Computed values

Within r²SCAN+rVV10, Ge(111) with 1 ML on-top H (one per top Ge) and 14.4 O/nm² adsorbed (1.25 nm^2 surface supercell) (remark: a rebuilt layer, which a real surface needn't reach; from a provisional projection) is found to have an initial-state average ICOHP of the back bonds to Ge left unbroken, for surface Ge that gains 3 added O neighbours of -5.31 eV and an avg. ICOHP (Ge–Ge back bonds, intact), after modification, surface Ge bound to 3 added O of -5.64 eV.